Computed values

Si$_{5}$C$_{3}$Ge$_{2}$ (I$\bar{4}$m2, No. 119) (-0.8% biaxial strain in the (001) plane) was studied in AM05, where its density of states within about 0.2 eV of the Fermi level equals 0.176 states/eV per atom. Within LDA (VWN), ZnBa$_{3}$O (Pm$\bar{3}$m, No. 221) (on the lattice of Ca3ZnO) is found to have a density of states within about 0.2 eV of the Fermi level of 0.942 states/eV per atom. Au$_{2}$Pt$_{3}$ (R$\bar{3}$m, No. 166) (+4.5% shear strain between [11-20] and [0001]) was studied in BEEF-vdW, where its density of states within about 0.2 eV of the Fermi level equals 1.057 states/eV per atom, its energy relative to the unstrained cell equals 2.842 meV/atom and its shear stress equals 1.204 GPa. Sc$_{4}$BS$_{3}$ (Cmmm, No. 65) was studied in LDA (VWN), where its density of states within about 0.2 eV of the Fermi level equals 0.285 states/eV per atom. Within GGA-PBEsol, GaInCa$_{2}$N$_{2}$ (P4mm, No. 99) (at 6 GPa) is found to have a density of states within about 0.2 eV of the Fermi level of 0.136 states/eV per atom. Within r²SCAN, Ta$_{3}$Nb (P4$_{2}$/mmc, No. 131) is found to have a density of states within about 0.2 eV of the Fermi level of 0.911 states/eV per atom. beta-AuTi$_{3}$ (Pm$\bar{3}$n, No. 223) was studied in GGA-PBEsol, where its density of states within about 0.2 eV of the Fermi level equals 0.938 states/eV per atom. CoAu2In2 (P3m1) was studied in r2SCAN+SOC, where its density of states within about 0.2 eV of the Fermi level equals 0.496 states/eV per atom, its largest spin moment on one atom equals 1.642 μB and its largest orbital moment on one atom, in size equals 0.078 μB. Within r²SCAN, TiTaN$_{2}$ (Pmma, No. 51) (on the lattice of TaMoN2) is found to have a density of states within about 0.2 eV of the Fermi level of 0.452 states/eV per atom. WNb$_{2}$ (I4/mmm, No. 139) was studied in GGA-PBEsol, where its density of states within about 0.2 eV of the Fermi level equals 0.942 states/eV per atom and its mean Fermi velocity equals 5.456 10⁵ m/s. Within r²SCAN, EuLaPo$_{2}$ (P4/mmm, No. 123) (+2.25% shear strain between [001] and [100]) is found to have a density of states within about 0.2 eV of the Fermi level of 0.464 states/eV per atom, a mean Fermi velocity of 5.924 10⁵ m/s, a spin polarisation near the Fermi level of 8.91 %, a largest spin moment on one atom of 6.967 μB, an energy relative to the unstrained cell of 0.777 meV/atom and a shear stress of 0.296 GPa. AgZn (I4$_{1}$/amd, No. 141) was studied in r²SCAN, where its density of states within about 0.2 eV of the Fermi level equals 0.170 states/eV per atom, its mean Fermi velocity equals 13.48 10⁵ m/s, its Drude plasma energy (mean over directions) equals 8.182 eV, its Drude plasma energy (in the basal plane) equals 9.097 eV, its Drude plasma energy (along c) equals 5.942 eV and its resistivity times mean free path, ρλ (mean over directions) equals 10.89 10⁻¹⁶ Ω m².